Calculated properties

Within r2SCAN meta-GGA, triclinic K<sub>2</sub>Ge<sub>2</sub>S<sub>5</sub>·H<sub>2</sub>O (P1) is found to have a ρ<sub>calc</sub> of 2.25 g/cm³, an energy above the lowest-energy combination of other phases of 27 meV atom⁻¹ and an E<sub>coh</sub> per atom of 3.56 eV atom⁻¹.
cubic Sr1 Te2 (Pa-3) was studied in r2SCAN meta-GGA, where its atomic volume equals 41.3 Å³ per atom.